formula, symmetry, case, functional, remark, result
TiPd7, I4/mmm, "(100)-oriented surface, 9.7 Å film", HSE, doubtful: it includes the strain energy of another functional's geometry, surface energy 1.7 J/m2
ZnGeSbP, I212121, -, optB88-vdW, -, volume 25 Å³/atom
TiVMo6, P4/mmm, "W(V), 1 in 4", r²SCAN+SOC, -, density of states within about 0.4 eV of the Fermi level 0.587 states/eV per atom
Ba2Pt3PdGa4, C222, "Li(Ga) (site 2 of 3), 1 in 12", GGA-PBEsol, -, density of states within about 0.4 eV of the Fermi level 0.517 states/eV per atom
CoPt2, I4/mmm, "(110) surface, 9.6 Å film", GAM, -, density of states within about 0.2 eV of the Fermi level 1.219 states/eV per atom; spin polarisation near the Fermi level -64.58 %; largest spin moment on one atom 2.209 μB
mullite-type Bi2Al4O9, -, "Zn(Bi), 1 in 4", HSE, doubtful: it includes the strain energy of another functional's geometry, substitution energy 2.3 eV
Ta2MoMn, P4/mmm, "vanadium-on-tantalum substitution, 1 in 16", N12, doubtful: it includes the strain energy of another functional's geometry, substitution energy 0.4 eV
Pt4PdNi5, P4/mmm, -, MACE-MPA-0 (machine-learned potential), -, shear modulus (Hill average) 83.29 GPa; Young's modulus (Hill average) 221.2 GPa; elastic constant C11 333.2 GPa; elastic constant C12 134.8 GPa; elastic constant C13 180.4 GPa; elastic constant C33 268.4 GPa
MnIrCoAl, F-43m, "(110)-oriented surface, 10.3 Å film", r²SCAN, -, net magnetic moment 1.2 μB/atom
Ti2Al2Hf2C5, R-3m, "Va(Hf)^0, 33-atom cell, from the pure elements", vdW-DF, doubtful: it includes the strain energy of another functional's geometry, formation energy 6.0 eV
Y2AuP2O, C2/m, "(110)-oriented surface, 3.8 Å film", SG4, doubtful: it includes the strain energy of another functional's geometry, surface energy 1.0 J/m2
GaAl2As2Sb, Imm2, -, r²SCAN, doubtful, mean electron effective mass 0.36 m_e
Cs2RbKCd4Sb4, C2/m, -, GGA-PBEsol, -, formation energy -0.4 eV/atom
A15 Nb3Si, Pm-3n, "Ru(Nb), 1 in 24", r²SCAN+rVV10+SOC, -, density of states within about 0.4 eV of the Fermi level 0.897 states/eV per atom
WSiO4, I41md, -, PET-OMAD-S (machine-learned potential), -, highest zone-centre vibration of the computed cell 885.2 cm⁻¹
WPt2Ni, I4/mmm, "(100)-oriented surface, 9.5 Å film", HSE, -, work function 5.4 eV